Simulation summary

NiSi2P3 (Imm2)
functional: DFT (r2SCAN)
dω/dP of the highest-frequency phonon: 6.2 cm-1/GPa
Grüneisen parameter γi of the highest-wavenumber mode: 1.39
minimum mode Grüneisen parameter for frequencies at or above 50 cm-1: -0.8
bulk modulus of elasticity: 115 GPa

Bi3In3S8 (R-3m), holes
functional: r2SCAN+SOC
remark: The undoped crystal's own electrons and holes change the coefficient by 10 μV/K or more up to 10²¹ per cm³ at 300 K, up to 10²¹ at 600 K and up to 10²¹ at 900 K, and the second set's often at heavier doping and lower temperature too. Those values, of which some even have their sign reversed, hang on the overlap, and on giving electrons and holes the same relaxation time. r2SCAN can close a real gap. HSE06 gives these bands no gap
S (600 K, doping 1e+18 cm⁻³): -4 μV K⁻¹
S (600 K, doping 1e+19 cm⁻³): -5 μV K⁻¹
S (600 K, doping 1e+20 cm⁻³): -5 μV K⁻¹
S (600 K, doping 1e+21 cm⁻³): -8 μV K⁻¹